When Al,Ga-codoped t-Hf0.5Zr0.5O2 (P42/nmc) with 3.12% Al and 3.12% Ga on the cation sublattice and 1.56% of O sites vacant for charge compensation (stress-free, Hf15Zr15AlGaO63 SQS supercell, one configuration) is calculated with HSE06 (remark: not checked against measurements; the tetragonal cell is distorted, and is tetragonal only on average), the calculated bandgap energy (counting any defect levels) is 5.8 eV.
When wurtzite Zn0.67Mg0.33O:Na (4.17% of cation sites) with compensating O vacancies (2.08% of O sites) (stress-free, Zn30Mg16Na2O47 SQS supercell, one configuration) is calculated with HSE06 on r2SCAN+rVV10 geometries (remark: this method missed its lab check), the calculated bandgap energy (counting any defect levels) is 3.1 eV.
We ran r2SCAN+rVV10 on polar orthorhombic (Pca21) HfO2 (clamped to the polar phase's (101) plane at +1% biaxial strain, in its own lowest orientation) (remark: not checked against measurements) and found that its calculated bandgap energy is 4.9 eV.
We ran HSE06 on tetragonal (P42/nmc) HfO2 with Al on 6.25% of the cation sites, Ti on 3.12% of the cation sites and compensating vacancies on 1.56% of the O sites (stress-free, one quasi-random Hf29Al2TiO63 cell) (remark: not checked against measurements; the tetragonal cell is distorted, and is tetragonal only on average) and found that its calculated bandgap energy (counting any defect levels) is 5.0 eV.
When Be-doped polar orthorhombic HfO2 (Pca2₁) with Be on 3.12% of cation sites and charge-compensating vacancies on 1.56% of O sites (zero stress, single Hf31BeO63 SQS cell, homogeneous polarization switching with polar and spacer layers interchanged) is calculated with HSE06 on r2SCAN+rVV10 geometries (remark: another path to the same state is lower), the calculated bandgap energy (at the transition state) is 5.8 eV.
We ran r2SCAN+rVV10//rev-vdW-DF2 on diamond cubic Si (remark: on a k-mesh that can miss the band edges) and found that its calculated bandgap energy is 0.8 eV. As measured, it has a band gap of 1.11 eV (300 K).
We ran DD-PBE0 on r2SCAN+rVV10 geometries on anatase TiO2 with 1 N for O and 1 interstitial H in 8 formula units (lowest arrangement found, stress-free, space group Cm) (remark: not checked against measurements) and found that its calculated bandgap energy is 3.2 eV.
We ran r2SCAN+rVV10 on monoclinic (P21/c) Hf0.5Zr0.5O2 with Ba on 6.25% of the cation sites and compensating vacancies on 3.12% of the O sites (clamped to the polar phase's (111) plane at +2% biaxial strain, in its own lowest orientation, one quasi-random Hf15Zr15Ba2O62 cell) (remark: not checked against measurements) and found that its calculated bandgap energy (counting any defect levels) is 4.4 eV.